DFT results

rev-vdW-DF2 run on SiH2Cl adsorbed on Ru/Si-terminated CsCl-type RuSi(110) precovered with 3.1 PF3 per nm², 0.97 nm² cell finished: shortest Si-Ru distance (adsorbate Si, surface Ru) = 2.37 Å, nearest-neighbor distance from adsorbate Si to surface Si = 2.90 Å, shortest H-Ru distance (adsorbate H, surface Ru) = 1.75 Å, largest Si-H bond length inside the adsorbate = 1.70 Å, r(Si–Cl) within the adsorbate = 2.09 Å